Computed values

YMg2 intermetallic (P6/mmm) by GGA-PBE -> DOS at the Fermi level 0.705 states/eV per atom, mean carrier speed at the Fermi energy 4.553 10⁵ m/s
FeIr3Sn4 intermetallic (R3) by r2SCAN meta-GGA (remark: not the ground state) -> DOS at the Fermi level 0.471 states/eV per atom, electron spin polarization in an energy window around EF -44.40 %, largest on-site spin moment 2.199 μ_B